Calculated properties

Mn2Ge in #194, shear strain of +3% between the [0001] and [11-20] directions | r²SCAN | near-Fermi-level density of states (DOS, window half-width ≈ 0.2 eV) 0.500 states/eV per atom | spin polarization near EF -23.06 % | highest spin moment of any atom 3.459 μ_B | strain energy 2.105 meV per atom | τ 1.639 GPa
Mn8CN in #225 | r2SCAN+SOC | near-Fermi-level density of states (DOS, window half-width ≈ 0.2 eV) 0.827 states/eV per atom | highest spin moment of any atom 3.968 μ_B | largest single-atom μ_orb (magnitude) 0.002 μ_B
Ag3Cu2In in P-6m2 | LDA | near-Fermi-level density of states (DOS, window half-width ≈ 0.2 eV) 0.231 states/eV per atom
MnP-type NiSi in #62, uniaxially strained by -3% along [001] | r2SCAN+rVV10 | near-Fermi-level density of states (DOS, window half-width ≈ 0.2 eV) 0.222 states/eV per atom | strain energy 5.238 meV per atom | σ (uniaxial, tension positive) -4.840 GPa
Pt4NbV3 in I4/mmm | r2SCAN+D3(BJ) | near-Fermi-level density of states (DOS, window half-width ≈ 0.2 eV) 0.596 states/eV per atom
NiIrMo2 in #25 | HISS | near-Fermi-level density of states (DOS, window half-width ≈ 0.2 eV) 0.527 states/eV per atom | average electron speed at the Fermi level 5.395 10⁵ m/s | G_VRH 138.2 GPa | modulus of elasticity (Hill average) 363.1 GPa | Poisson's ratio (Hill) 0.314 | longitudinal acoustic velocity (polycrystalline average) 6.136 km s⁻¹
CdPd7 in #225, uniaxially strained by -1.2% along [110] | r²SCAN | near-Fermi-level density of states (DOS, window half-width ≈ 0.2 eV) 1.350 states/eV per atom | strain energy 0.983 meV per atom | σ (uniaxial, tension positive) -1.803 GPa
Mg2Sr2SiGe in #99 | LDA | near-Fermi-level density of states (DOS, window half-width ≈ 0.2 eV) 0.113 states/eV per atom